DFT results

Nb3Te2 (I4/mmm), sheet, 2 layers | r2SCAN+D3(BJ) | mean distance to the nearest neighbour 2.880 Å | height between the outermost atoms 15.14 Å | mean spacing of the layers 9.166 Å